| Formula | Space group | Case | Method | Electron affinity [eV] |
|---|---|---|---|---|
| thallium cadmium bromide TlCdBr3 | No. 62 | (010) surface, 6.1 Å film | HISS | 2.92 |